[transition-state theory on ωB97M-V//r2SCAN+rVV10] amorphous SiO₂ with a methylated surface, used as a model of SiOCH, having 2.8 Si-CH₃ and 1.4 OH per square nanometer, H2 adsorbed on a full inhibitor layer of CF3COOH (bound by CF3COOH + OH* → C2O2F3* + H2O; 0.7 per nm²), 1.45 nm² cell, gas at 10 Pa (remark: r2SCAN+rVV10 missed its lab check on layers' densities and losses; one patch of a glass that a learned potential made; the slab may have a lower form): log₁₀ of the equilibrium fractional surface coverage of the undissociated molecule at 250 °C, reactions excluded = -6.7